Simulation summary

Within DFT-HSE06, the (010) face of monoclinic C<sub>4</sub>MoTi<sub>3</sub> (C2/m, no. 12) (4.6 Å thick film) is found to have a workfunction of 4.14 eV. Within DFT-HSE06, a neutral Mn vacancy in Fr2MnCl4 (I4/mmm) (28-atom cell) is found to have an average outward displacement of the defect's nearest neighbors of 0.372 Å and a displacement d<sub>max</sub> of the most displaced host atom of 0.423 Å. Within SevenNet-0 (machine-learned potential), CoPdNi2Si4 (Pm) is found to have a K<sub>0</sub> of 160 GPa. orthorhombic Co<sub>3</sub>Ir<sub>3</sub>La<sub>2</sub>Rh<sub>4</sub> (Imm2, no. 44) was studied in DFT-PBEsol, where its V/N equals 16.1 Å³ per atom.